{"formula": "gaseous Zr(C2H5)Cl3", "xc": "ωB97X-D3(BJ)", "μ_tot [D]": 2.81}
{"formula": "ScPdSn", "sg": "P-62c", "case": "r2SCAN structure", "xc": "r2SCAN + Boltzmann transport with a constant mean free path", "remark": "this method missed its lab check; the bands' parts of the mean Hall coefficient nearly cancel, so unequal scattering could change even its sign; so anisotropic that a polycrystal's value can lie far from the mean", "1/(e·abs(mean RH)) at 295 K [×10²² cm⁻³]": 3.03, "carrier Hall mobility normalised to a mean free path of 1 nm at 295 K [cm²/Vs]": 0.494}
{"formula": "aqueous conversion of [Co(C2H4NO2)(OH)(H2O)3] (octahedral, quartet, ligand bound by 1 amine N and 1 carboxyl O) to [Co(C2H4NO2)(OH)(H2O)2] (trigonal bipyramidal, quartet, ligand bound by 1 amine N and 1 carboxyl O)", "case": "balanced by liquid water; ligand, in any protonation state: glycinate", "xc": "PBE0-D3(BJ)/SMD//B3LYP-D4 with no outer waters", "remark": "not checked against measurements", "ΔG° at 25 °C [kJ mol⁻¹]": -5.3}
{"formula": "hexagonal 2H-WSe2 (P63/mmc) with Se sites 2.08% occupied by As (6.7×10²⁰ dopants/cm³)", "case": "layered bulk crystal, periodic neutral dopants, pristine r2SCAN+rVV10 cell, no SOC", "xc": "HSE06 on r2SCAN+rVV10 geometries", "remark": "this method missed its lab check", "calculated Eg(doped) − Eg(undoped), taken between host-like band edges [eV]": -0.091}